At the the Wannier-Mott model (on r²SCAN's masses and permittivity) level, tetragonal Zn₅SeS₄ (space group I4̄m2) (remark: by the Wannier-Mott model) shows a lowest singlet exciton binding energy based on G0W0 quasiparticle energies of 0.0527 eV.